Calculated properties

r2SCAN gives ordered Ta<sub>0.5</sub>Nb<sub>0.5</sub>Bi in Cm, no. 8 an avg. NN distance at the Bi site (6 neighbors) of 2.878 Å.
PBE+D3(BJ) predicts that CuBiCl4 in C2/m has an avg. NN distance at the Bi site (6 neighbors) of 2.730 Å.